Computed values

Compound; Symmetry; System; Method; Result
AuCsSiS3; C2/m; Mössbauer hyperfine parameters of 197Au; r2SCAN+rVV10; "QS(Au) -6.15 mm/s; electric field gradient (EFG) V_zz at gold nuclei -57.9 ×10²¹ V/m²; Au-site field-gradient asymmetry parameter 0.01"
Au2BiSb; Pmmn; 197Au Mössbauer spectrum; r2SCAN+rVV10; "QS(Au) -1.00 mm/s; electric field gradient (EFG) V_zz at gold nuclei -9.28 ×10²¹ V/m²; Au-site field-gradient asymmetry parameter 0.26"
HfRhIrCu; Pmmm; 193Ir Mössbauer spectrum; r²SCAN; "QS(Ir) -2.15 mm/s; electric field gradient (EFG) V_zz at iridium nuclei -12.8 ×10²¹ V/m²; Ir-site field-gradient asymmetry parameter 0.73"
AuIn5Te8; P-42m; 197Au Mössbauer spectrum; r2SCAN+rVV10; "QS(Au) 0.09 mm/s; electric field gradient (EFG) V_zz at gold nuclei 0.89 ×10²¹ V/m²; Au-site field-gradient asymmetry parameter 0.00"